First-principles data

At the r2SCAN+rVV10 level, the (01-13) surface of BaCa2Te3 (P-3m1) shows a surface energy of 0.5 J/m^2. At the r2SCAN meta-GGA level, TiTaW2C4 (P-3m1, #164) shows a ρ_calc of 12.86 g cm⁻³, an energy relative to the most stable decomposition products of 118 meV/atom, a cohesive energy of 7.80 eV atom⁻¹ and a total DOS at the Fermi energy of 0.39 per eV per atom. At the the study of doping limits (r2SCAN+rVV10, against HSE06's band edges) level, GaSiTe (R-3m) shows a p-type pinning energy relative to the VBM of -0.87 eV and an n-type doping limit (E_CBM − EF) of 0.25 eV. According to r2SCAN+U, Ni4OF6 (P-1) has a ΔHf of -2.0 eV atom⁻¹. At the r2SCAN+U level, Ir2Mo3O12 (R-3c, #167) shows a total magnetic moment per atom of 0.0 Bohr magnetons per atom. At the r2SCAN meta-GGA level, WCoBe (Imma) shows a bulk modulus B of 241 GPa. According to r2SCAN meta-GGA, α-PdSn2(104) has a surface energy of 0.7 J/m^2. At the HSE06 hybrid DFT level, Tl2PuO4 (Pbam) shows a calculated energy band gap of 1.7 eV.